1. CuAu-ordered GaAlAs2 [P-4m2]: HSE06 calculated electronic band gap 1.70 eV